{"formula": "Li2SrSnSe4", "sg": "I-42m", "case": "(100) surface, 3.5 Å film", "xc": "r2SCAN+SOC", "valence band maximum below the vacuum level [eV]": 6.10}
{"formula": "Ag2Cr2TiSe6", "sg": "P-31m", "case": "(10-10) surface, 16.3 Å film", "xc": "HSEsol", "remark": "doubtful: this k-mesh is coarse for a metal", "valence band maximum below the vacuum level [eV]": 5.37}
{"formula": "PdTl2ClBr3", "sg": "Amm2", "case": "(010) facet, 10.1 Å thick film", "xc": "optB88-vdW", "valence band maximum below the vacuum level [eV]": 5.45}
{"formula": "Pt2Se3Te", "sg": "C2/m", "case": "2D slab, 1L", "xc": "r2SCAN+rVV10", "valence band maximum below the vacuum level [eV]": 5.39}
{"formula": "CdPb5Se6", "sg": "C2/m", "case": "(010) facet, 19.1 Å thick film", "xc": "r2SCAN meta-GGA", "valence band maximum below the vacuum level [eV]": 4.71}
{"formula": "AuBa2N", "sg": "R3m", "case": "(11-20) facet, 4.0 Å thick film", "xc": "r2SCAN+D4", "valence band maximum below the vacuum level [eV]": 2.75}
{"formula": "SrSiV2O8", "sg": "P-3", "case": "(10-10) facet, 13.8 Å thick film", "xc": "rVV10", "valence band maximum below the vacuum level [eV]": 8.35}
{"formula": "GaB2P3", "sg": "Imm2", "case": "(100) surface, 5.1 Å film", "xc": "r2SCAN meta-GGA", "valence band maximum below the vacuum level [eV]": 5.79}
{"formula": "BiCdKCl6", "sg": "P312", "case": "(11-20) facet, 10.4 Å thick film", "xc": "r2SCAN meta-GGA", "valence band maximum below the vacuum level [eV]": 7.46}
{"formula": "SiBiTe3", "sg": "R-3", "case": "2D slab, 1L", "xc": "HSE06+D3", "valence band maximum below the vacuum level [eV]": 5.70}
{"formula": "cesium magnesium triiodide (CsMgI3)", "sg": "P63/mmc", "case": "(10-10) facet, 14.1 Å thick film", "xc": "r2SCAN+D4", "valence band maximum below the vacuum level [eV]": 5.56}
{"formula": "HgNa2K2As2", "sg": "R-3m", "case": "(0001) facet, 9.4 Å thick film", "xc": "DFT-LDA", "valence band maximum below the vacuum level [eV]": 2.35}
{"formula": "Mg2STe", "sg": "I-42d", "case": "(110) facet, 4.3 Å thick film", "xc": "TPSS", "valence band maximum below the vacuum level [eV]": 6.19}
{"formula": "AlGa2NAs2", "sg": "Cm", "case": "(010) facet, 5.6 Å thick film", "xc": "r2SCAN+SOC", "valence band maximum below the vacuum level [eV]": 5.41}
{"formula": "GaAl3N2P2", "sg": "Cm", "case": "(010) surface, 8.6 Å film", "xc": "DFT-LDA", "valence band maximum below the vacuum level [eV]": 5.09}
{"formula": "AlIn2As3", "sg": "C2221", "case": "(110) facet, 5.6 Å thick film", "xc": "HSE06 hybrid DFT", "remark": "doubtful: the cells may differ in a second way, such as a distortion that only some of them made, so their differences needn't come from the stated change", "valence band maximum below the vacuum level [eV]": 4.74}
{"formula": "yttrium triiodide (YI3)", "case": "La replacing Y (La(Y)) in a sheet, 1 out of 8", "xc": "r2SCAN meta-GGA", "valence band maximum below the vacuum level [eV]": 6.95}
{"formula": "VZr2Se6", "sg": "R-3", "case": "2D slab, 1L", "xc": "HISS", "valence band maximum below the vacuum level [eV]": 6.07}
{"formula": "La2OSe2", "sg": "Cmc21", "case": "(100) surface, 8.3 Å film", "xc": "r2SCAN meta-GGA", "valence band maximum below the vacuum level [eV]": 4.68}
{"formula": "YScN2", "sg": "I41/amd", "case": "(001) surface, 11.6 Å film", "xc": "rev-vdW-DF2", "valence band maximum below the vacuum level [eV]": 3.55}
{"formula": "LaO2", "sg": "Amm2", "case": "(010) facet, 3.7 Å thick film", "xc": "HSE06 hybrid DFT", "valence band maximum below the vacuum level [eV]": 4.69}
{"formula": "HfIn2Cl2Br4", "sg": "C2/m", "case": "(001) facet, 6.0 Å thick film", "xc": "DFT (PBEsol)", "valence band maximum below the vacuum level [eV]": 6.33}
{"formula": "AuSc3O6", "sg": "P-1", "case": "(100) facet, 12.7 Å thick film", "xc": "DFT (PBEsol)", "valence band maximum below the vacuum level [eV]": 5.65}
{"formula": "La3NTeSe", "sg": "P21/m", "case": "(110) facet, 3.8 Å thick film", "xc": "r2SCAN meta-GGA", "valence band maximum below the vacuum level [eV]": 2.59}
{"formula": "alpha-caesium perrhenate", "case": "(001) facet, 14.7 Å thick film", "xc": "BLYP", "valence band maximum below the vacuum level [eV]": 7.22}
{"formula": "Pb3SnSe4", "sg": "I4/mmm", "case": "(100) surface, 6.1 Å film", "xc": "BEEF-vdW", "valence band maximum below the vacuum level [eV]": 4.48}
{"formula": "InBa2O3Br", "sg": "P4/nmm", "case": "(100) facet, 8.5 Å thick film", "xc": "HSE06 hybrid DFT", "valence band maximum below the vacuum level [eV]": 5.73}
{"formula": "In2TeS", "sg": "R3m", "case": "2D slab, number of layers: 2", "xc": "TASK", "remark": "doubtful", "valence band maximum below the vacuum level [eV]": 5.98}
{"formula": "Sn2ZrS5Se", "sg": "Cm", "case": "2D slab, 1L", "xc": "rVV10", "valence band maximum below the vacuum level [eV]": 6.25}
{"formula": "Mg2Pb3S3Se2", "sg": "R3m", "case": "(11-20) surface, 6.0 Å film", "xc": "HISS+SOC", "valence band maximum below the vacuum level [eV]": 5.15}
{"formula": "HgAlSCl", "sg": "P3m1", "case": "(11-20) surface, 3.6 Å film", "xc": "DFT (PBEsol)", "valence band maximum below the vacuum level [eV]": 4.84}
{"formula": "Ca2PF", "sg": "Pmmn", "case": "(010) facet, 10.6 Å thick film", "xc": "MGGAC", "valence band maximum below the vacuum level [eV]": 2.23}